Task: estimate the PBE result for Sr2LaRuO6 in R-3, No. 148 (-3% (11-20) biaxial strain) (remark: doubtful).
Answer: electron effective mass 0.82 mₑ

Task: estimate the PBE result for BaAl<sub>2</sub>ZrO<sub>6</sub> in R32.
Answer: electron effective mass 1.05 mₑ

Q: What does mBJ give for AgHZnP2O7 in P-1?
A: The electron effective mass is 0.54 mₑ.

Task: estimate the r2SCAN result for ordered Cd<sub>0.5</sub>Zn<sub>0.5</sub>S in R3m (uniaxial strain ∥ [0001]: -2.4%).
Answer: electron effective mass 0.18 mₑ

Q: What does LDA give for lanthanum zirconate in Fd-3m?
A: The electron effective mass is 0.97 mₑ.

Task: estimate the PBE result for GeSi2O6 in C2.
Answer: electron effective mass 0.55 mₑ

Task: estimate the PBE result for Ga5P2As3 in R3m (-4.5% biaxial strain in the (0001) plane).
Answer: electron effective mass 0.06 mₑ

Task: estimate the PW91 result for CsCl-type sodium chloride.
Answer: electron effective mass 0.36 mₑ

Task: estimate the rev-vdW-DF2 result for GeSb<sub>2</sub>S<sub>2</sub>Te<sub>2</sub> in R3m.
Answer: electron effective mass 0.18 mₑ

Task: estimate the PBEsol result for SnSi5C6 in P3m1.
Answer: electron effective mass 0.41 mₑ

Q: What does optB88-vdW give for Sc<sub>2</sub>AlN<sub>3</sub> in Immm (under biaxial strain of +1% in the (001) plane, other dimensions fixed) (remark: doubtful)?
A: The electron effective mass is 0.34 mₑ.

Q: What does GFN1-xTB (tight binding) give for HfSi<sub>3</sub>C<sub>4</sub> in P3m1 (remark: doubtful)?
A: The electron effective mass is 3.31 mₑ.

Q: What does PBEsol give for wurtzite lithium iodide (biaxially strained by -0.75% in the (0001) plane)?
A: The electron effective mass is 0.33 mₑ.

Q: What does LDA give for Cd<sub>2</sub>SiGeO<sub>6</sub> in R3?
A: The electron effective mass is 0.24 mₑ.

Task: estimate the LDA result for ScAlTa<sub>2</sub>O<sub>8</sub> in Imm2.
Answer: electron effective mass 0.88 mₑ

Q: What does r2SCAN+rVV10 give for LiH<sub>4</sub>CoO<sub>4</sub> in P-1?
A: The electron effective mass is 1.11 mₑ.

Q: What does r2SCAN give for Mg<sub>3</sub>CdZn<sub>2</sub>Se<sub>6</sub> in P3m1?
A: The electron effective mass is 0.16 mₑ.

Task: estimate the optB86b-vdW result for B6N5As in R32.
Answer: electron effective mass 0.75 mₑ

Task: estimate the r2SCAN result for sodium germanate in Cmc2<sub>1</sub>.
Answer: electron effective mass 0.43 mₑ

Q: What does rev-vdW-DF2 give for ordered WS<sub>0.5</sub>Se<sub>1.5</sub> in P3m1 (biaxially strained by -2.4% in the (0001) plane)?
A: The electron effective mass is 0.43 mₑ.

Task: estimate the PBEsol result for hafnium silicate in P2.
Answer: electron effective mass 0.59 mₑ

Q: What does PBEsol give for titanium orthosilicate in P-3m1?
A: The electron effective mass is 1.21 mₑ.

Task: estimate the mBJ result for Zn<sub>7</sub>S<sub>6</sub>Se in Imm2 (biaxially strained by -1.5% in the (001) plane) (remark: doubtful: the differences between the cells may be largely numerical noise or rounding).
Answer: electron effective mass 0.26 mₑ

Task: estimate the PBE result for ordered Sn<sub>0.25</sub>Si<sub>0.75</sub>S<sub>2</sub> in C2 (sheared by +5.4% between the [010] and [001] axes).
Answer: electron effective mass 0.62 mₑ